Simulation summary

Calculations on the reaction C2H4(g) → C2H4* (addition to dangling bonds; one C atom bonds to each site) at two top atoms that face each other across a trough (bare Si and bare C) on otherwise H-terminated 4H-SiC(11-20) (cell cross-section 1.07 nm² parallel to the surface) with HSE06-D3(BJ)//r2SCAN+rVV10 (remark: not checked against measurements) yield a reaction energy (from the separated reactants to the product) of -3.97 eV. Calculations on the etch step (*N)Si(OH)3 + H2O(g) → *NH + Si(OH)4(g) (H2O breaking the last Si-N back bond, with a neighbouring group of the surface as the proton's relay; once the site has reacted with 2 H2O) on amorphous Si3N4 substrate covered with NH2 at 4.3 per nm² and NH at 4.3 per nm² (Si site with initial Si-O bond lengths of 1.63, 1.64 and 1.64 Å and Si-N of 1.71 Å, cleavage of the 1.71 Å bond, 1.16 nm² surface cell) with HSE06-D3(BJ)//r2SCAN+rVV10 (remark: its edge-sharing tetrahedra may be unusually reactive; one patch of a glass that a learned potential made; one site of one small amorphous model; the surface is metastable, as it has a lower form) yield a computed gap of the thin slab with its surface states (after the step, with any gaseous product gone) of 4.22 eV, a highest occupied level of the slab (after the step, with any gaseous product gone, relative to vacuum) of -5.06 eV and a lowest unoccupied level of the slab (after the step, with any gaseous product gone, relative to vacuum) of -0.85 eV. Calculations on the surface reaction TiBr4* + SiI3* → TiBr3* + SiBrI3* on an Si/Ti-terminated (131) slab of the C54 polymorph of TiSi2 (axes a < b < c) with harmonic transition-state theory on optB88-vdW//rev-vdW-DF2 (remark: the same calculation in rev-vdW-DF2 missed its lab check on barriers; a reactant or product has no intact minimum; further bonds break past the saddle) yield a log10 of the forward rate constant in s⁻¹ (200 °C, per site at unit coverages) of 2.5, a log10 of the forward rate constant in s⁻¹ (300 °C, per site at unit coverages) of 4.3 and a log10 of the forward rate constant in s⁻¹ (400 °C, per site at unit coverages) of 5.5. Calculations on the recoil ejection of Al from the surface of clean Al(111) surface after addition of 3.6 O/nm² (Al kicked along the outward surface normal, bonded to the surface by 6 Al-Al and 2 Al-O bonds, 0.61 Å beneath the topmost atom, 0.83 nm² supercell, T = 0 K) with DFT (r2SCAN) yield a mean length of its Al-Al bonds to the surface (before the kick) of 2.84 Å, a mean length of its Al-O bonds to the surface (before the kick) of 1.82 Å, a Bader charge of the kicked Al (before the kick) of 1.35 e, a mean Bader charge of the Al bonded to it (before the kick) of 0.20 e and a mean Bader charge of the O bonded to it (before the kick) of -1.74 e. Calculations on a single hafnium adatom at an A-type step, with its square microfacet, on Rh(111) with RPBE (remark: the same calculation in r2SCAN+rVV10 missed its lab check on barriers) yield a hopping barrier on the upper terrace of 0.293 eV, a hopping barrier along the step's foot of 0.434 eV, a barrier for descending the step by a hop, from its upper edge of 0.906 eV, a Ehrlich-Schwoebel barrier by a hop (descent saddle less terrace saddle) of 0.895 eV, a barrier for descending the step by exchange, from its upper edge of 0.320 eV and a Ehrlich-Schwoebel barrier by exchange (descent saddle less terrace saddle) of 0.309 eV. Calculations on a surface Zr atom (bonded to 6 O and H; 1.4 Å below the adsorbate-free surface's top heavy atom) beside intact adsorbed SiH2(NHtBu)2 on pristine (-111) facet of m-ZrO2 (coverage 0.75 × 10¹⁴ cm⁻²) with PBEsol ΔSCF on r2SCAN+rVV10 geometries (remark: its lab check passed, but had no case like this; less sure for a transition metal in a compound) yield a core-level Zr 3d5/2 binding-energy shift (relative to the substrate's own line) of -0.03 eV. With DFT (r2SCAN), we obtain for a Ga atom (bonded to 4 O at 1.84 to 1.88 Å) in amorphous In-Ga oxide (In:Ga = 3:1) (defect-free, quenched sample 6) (remark: such values missed their lab check; a learned potential made the glass) a quadrupole coupling C_Q of ⁷¹Ga of -13.9 MHz and a field-gradient asymmetry η of 0.52. With r2SCAN+rVV10 on rescaled r2SCAN geometries, we obtain for interstitial B in NbC (Fm-3m) (under 1 bar each of B2H6 and H2, if no compound forms) (remark: not checked against measurements; the defect's cell may have distorted, which slightly raises its energy) a log10 of the solubility in B atoms per host atom (100 °C) of -36.7, a log10 of the solubility in B atoms per host atom (400 °C) of -17.8 and a log10 of the solubility in B atoms per host atom (800 °C) of -9.0. Calculations on an ordered monolayer of the amine C8H19N (R-NH2 → RNH2*, R = octyl) on bare Ag(111) with optB88-vdW on rev-vdW-DF2 geometries (remark: this kind of calculation missed its lab check; at one density or more, not every molecule is bonded to the surface) yield a packing density with the lowest energy per molecule (out of 3.97, 4.63 and 5.56) of 5.56 molecules/nm². With HISS, we obtain for oxygen interstitial near the heterointerface of an amorphous HfO2 film on amorphous SiO2 (5.0 Å into amorphous SiO2 from interface 1, bonded to 1 O + 1 Si at charge 0 and to 2 Si at charge -2) (remark: one site in one model; the same calculation in HSE06 missed its lab check) an effective correlation energy U (charge -1) of 0.11 eV. With r2SCAN ΔSCF on r2SCAN+rVV10 geometries, we obtain for an O atom (in C3H9O5Si; bonded to C and Si; accepting an H bond from O; one of 2 alike) of the adsorbed product of the step O-SiMe(OMe)2* + O3 → O-Si(OMe)2(OOOMe)* (earlier: SiMe(OMe)3 binds at O-H and loses OMe as MeOH) on SiO2(101) (α-cristobalite, single SiOH: 4.9 nm⁻²) (coverage 0.61 × 10¹⁴ cm⁻²) (remark: its lab check passed, but had no case like this; the product may have lower forms) a core-level O 1s binding energy (from the vacuum level of the adsorbate-free surface, calibrated to one measured line) of 538.55 eV, a core-level O 1s binding-energy shift (relative to the substrate's own line) of 0.58 eV, an initial-state part of the O 1s shift (relative to the substrate's own line) of 0.48 eV and a final-state (screening) part of the O 1s shift (relative to the substrate's own line) of 0.10 eV. Calculations on dissociation of adsorbed Al(acac)(CH3)2 into adsorbed Al(acac)(CH3) and CH3 on Ru(10-11) (acac: acetylacetonate) with optB88-vdW//rev-vdW-DF2 (remark: the same calculation in rev-vdW-DF2 missed its lab check) yield an activation barrier from the adsorbed reactant of 0.11 eV and an energy of the transition state relative to the gas-phase reactant of -2.79 eV. With hybrid DFT (HSE06), we obtain for the Ga–O complex (Ga_Al–O_N) in AlN (charge 0, spin 1/2, about Cs symmetry, nucleus: Al with 4 N at 1.87 to 1.90 Å, 3.09 Å from the atom with the most spin, mean of 2 alike) (remark: this charge is never the stable one; the isotropic part lacks core polarization) a principal ²⁷Al hyperfine value (smallest in size) of 17.4 MHz, a principal ²⁷Al hyperfine value (middle in size) of 17.7 MHz and a principal ²⁷Al hyperfine value (largest in size) of 20.5 MHz. With HISS, we obtain for K incorporated on the Ga sublattice (K_Ga) in monoclinic Ga2O3 (Ga sublattice position coordinated by 6 O atoms, mean separation 2.00 Å, total spin magnetization 1 μB (charge state -1), 0 μB (charge state -2)) (remark: one charge is never the lowest (negative U); the host also self-traps holes; such values missed their lab check) a vertical emission energy if radiative (hole capture at charge -2) of 0.91 eV and a vertical photoionization energy (hole release from charge -1) of 3.63 eV. With r2SCAN+rVV10, we obtain for Cr_Mo–H_ad complex in free-standing monolayer 2H-MoTe2 a most stable charge with Fermi level in mid gap of 0.00 e. Calculations on an ordered monolayer of the thiol C11H24S (R-SH → RS* + H*, R = undecyl, H* on a surface anion) on bare rutile SnO2(110) (2.33 molecules per nm², 1 per cell) with optB88-vdW on rev-vdW-DF2 geometries (remark: not checked against measurements; sensitive to the slab's thickness) yield a reaction energy per molecule (from the uncoated surface and the gas, negative if favourable) of -3.19 eV. With RPBE//rev-vdW-DF2, we obtain for the reaction Ni(acac)2(g) + 2 SiH2Cl2(g) → NiSi(s) + 2 Hacac(g) + SiCl2(g) + 2 HCl(g) (Hacac: acetylacetone (enol), acac: acetylacetonate) (remark: this method missed its lab check, putting depositions too far uphill) an electronic reaction energy of 1.21 eV, a reaction free energy with each gas at 1 bar (200 °C) of -0.28 eV, a reaction free energy with each gas at 1 bar (300 °C) of -0.58 eV and a reaction free energy with each gas at 1 bar (400 °C) of -0.88 eV. Calculations on Sb incorporated on the Zn sublattice (Sb_Zn) in ZnO (defect charge +2, spin moment 1 μB, n_def = 1×10²⁰ cm⁻³, scattering by free carriers excluded, direction-averaged) with r2SCAN + T-matrix and Boltzmann transport (remark: this method missed its lab check on dopants that give free carriers; the defect's scattering is probably a little low; leaves out scattering by the defect's spin or reorientation) yield a reduction of the lattice thermal conductivity at 300 K of 61 % and an added thermal resistivity at 300 K of 32 m K/kW. Calculations on an O atom (of a hydroxyl; neighbours Ga at 1.86 Å (which has 5 O), In at 2.11 Å (6 O); H at 1.015 Å; 1.01 Å from the defect) at interstitial H (charge +1; as a hydroxyl; nearest metals Ga at 2.3 Å, In at 2.7 Å, In at 2.7 Å, In at 2.9 Å and In at 2.9 Å) in In-Ga-Zn oxide (amorphous, 3:1:2 metal atomic ratio) with LAK ΔSCF on r2SCAN geometries (remark: a learned potential made the glass; includes a lasting rearrangement of the glass; without the cell's charged background, about 0.2 eV higher per unit of positive charge) yield a core-level O 1s binding-energy shift (relative to its element's mean in the defect-free film) of 0.88 eV. Calculations on the etch step H(g) → H (on its neighbour C), with the surface's C-C parted (the first reaction of H• near the C-C back bond of (*C)2(*CF)CF) on F-terminated diamond(100)-(2×1) with one F per dimer atom (simulation cell with a 1.01 nm² cross-section parallel to the surface) with rev-vdW-DF2//r2SCAN+rVV10 (remark: r2SCAN+rVV10 missed its lab check on barriers; a higher saddle may lie on the way; another bond may react more easily; semilocal DFT tends to lower or remove radicals' barriers) yield an activation barrier (from the adsorbed state) of 1.39 eV, a transition-state energy (relative to the separated reactants) of 1.35 eV and a reverse barrier of 0.80 eV. Calculations on an In atom (bonded to 5 O at 2.09 to 2.23 Å) (the lower in coupling of 2 such) in In2O3 (amorphous) (defect-free quenched configuration #7) with HSE06 on r2SCAN geometries (remark: such values missed their lab check, which had only other elements; a learned potential made the glass) yield a quadrupole coupling C_Q of ¹¹⁵In of -178 MHz. With DFT (r2SCAN), we obtain for a regular Ge-Ge bond plus N near the GeO2-on-Ge(001) interface (1.1 angstroms inside the germanium from interface 1) (remark: one site in one model; a metastable level in HSE06; the defect moves or rebonds away from this site; includes a wider rearrangement of the stack; the same calculation in HSE06 missed its lab check) a transition level above valence band of Ge (+1/0) of 0.18 eV. Calculations on one impact of a neutral 75 eV Ar atom on bare W(110) surface (0° off normal, aimed 0.1 Å from the uppermost W, initial line of flight 0.10 Å from top W and 1.48 Å from W at depth 2.1 Å, T_sub = 0 K, at the time step with the largest force on the projectile) with RPBE on r2SCAN geometries (remark: not checked against measurements; one trajectory, not a mean) yield a potential energy (relative to the slab at rest and the projectile far away) of 63.80 eV. Calculations on the gas-phase dissociative ionization e⁻ + Co(CO)(NO)(CNMe) → Co(NO)(CNMe) + CO⁺ + 2 e⁻ (CNMe: methyl isocyanide) with CCSD(T)//ωB97X-D3(BJ) (remark: not checked against measurements; some of this molecule's thresholds have a large triples correction) yield a thermochemical threshold energy at 0 K of 15.69 eV. Calculations on the •Si≡Si3 defect near the Al2O3/Si(001) interface (0.5 Å into the Si from interface 2, the lower (001) face of Si against Al2O3, total charge 0, reaction: Si-H + H2O → Si-OH + H2) with hybrid DFT (HSE06) (remark: one path at one site in one model; not checked against measurements) yield an energy of the transition state relative to the neutral passivated site alone and H2O in the gas of 1.70 eV and an energy of the final state relative to the neutral passivated site alone and H2O in the gas of -0.44 eV. Calculations on a Fe interstitial defect (Fe_i) in monoclinic HfO2 (#14) (q = +2, S = 2/2, without phonon–carrier scattering, n_def = 1×10²⁰ cm⁻³) with r2SCAN + T-matrix and Boltzmann transport (remark: this method missed its lab check on dopants that give free carriers; the defect's scattering is probably a little low; leaves out scattering by the defect's spin or reorientation; the host's anharmonic force constants fit less well than usual) yield a mean phonon-defect scattering rate from the force-constant change alone (1.5 THz) of 3.7 ns⁻¹, a mean phonon-defect scattering rate from the force-constant change alone (2 THz) of 9.4 ns⁻¹, a mean phonon-defect scattering rate from the force-constant change alone (3 THz) of 42 ns⁻¹, a mean phonon-defect scattering rate from the force-constant change alone (4 THz) of 71 ns⁻¹, a mean phonon-defect scattering rate from the force-constant change alone (6 THz) of 110 ns⁻¹ and a mean phonon-defect scattering rate from the force-constant change alone (8 THz) of 96 ns⁻¹. With hybrid DFT (HSE06), we obtain for Si incorporated on the O sublattice (Si_O) in bixbyite Sc2O3 a distance from the Si atom to its nearest neighbour, O (charge 0) of 1.78 Å, a displacement of the Si atom from the lattice site (charge 0) of 1.16 Å, a distance from the Si atom to its nearest neighbour, O (charge -1) of 1.89 Å, a displacement of the Si atom from the lattice site (charge -1) of 1.07 Å, a distance from the Si atom to its nearest neighbour, Sc (charge -2) of 2.36 Å and a displacement of the Si atom from the lattice site (charge -2) of 0.76 Å. With r2SCAN+rVV10 on r2SCAN geometries, we obtain for (100) cleavage through a layer of substitutional Li on Cu sites in cubic Cu (#225) (Γ_Li = 3.92 nm⁻² (1 per 4 primitive 2D cells), cell charge q = 0, cleaved between atomic planes spaced by 1.79 Å) (remark: the same calculation in r2SCAN missed its lab check) a change in the relaxed work of separation per Li atom (its segregation energy from the crystal to the new surface, negative if it embrittles) of -0.74 eV and a relative change in the relaxed work of separation (from the pure crystal's) of -11.5 %. Calculations on RuO4 on the Ge(100)-(2×1):Cl surface, one Cl on every dimer atom (intact molecule, surface coverage 0.78 nm^-2) with rev-vdW-DF2//r2SCAN+rVV10 (remark: not checked against measurements; at best metastable, as a reacted form is lower in r2SCAN+rVV10; a bond of the surface opens) yield an adsorption energy (negative if bound) of -0.62 eV. Calculations on polar o-HfO2 with 6.25% of the cations replaced by Sc and 1.56% of the O sites left vacant as compensation ((111) epitaxial film, +1% biaxial strain, alloy modeled by one Hf30Sc2O63 SQS) with r2SCAN+rVV10 yield a mean polar displacement of the anions from their fluorite sites of 0.263 Å. With r2SCAN+rVV10, we obtain for (1,3-cyclohexadiene)(methylcyclopentadienyl)iridium adsorbed on Ir(111), with a quarter layer of O in fcc hollows (2×2) (coverage 0.98 per nm², intact) (remark: partly dissociated, with a bond stretched by over 18%; a bond of the surface opens) a shortest bond from adsorbate Ir to surface Ir of 2.70 Å, a shortest bond from adsorbate Ir to surface O of 2.12 Å, a shortest bond from adsorbate C to surface O of 1.45 Å, a largest change in Ir-C bond length on adsorption of 1.631 Å and a largest change in C-C bond length on adsorption of 0.119 Å. With DFT-PBEsol, we obtain for tetragonal (P42/nmc) Hf0.5Zr0.5O2 with Ga on 6.25% of the cation sites and P on 6.25% of the cation sites (stress-free, one quasi-random Hf14Zr14Ga2P2O64 cell) (remark: the same calculation in r2SCAN+rVV10 missed its lab check; the tetragonal cell is distorted, and is tetragonal only on average) an energy relative to the polar Pca21 phase of -83.7 meV per formula unit.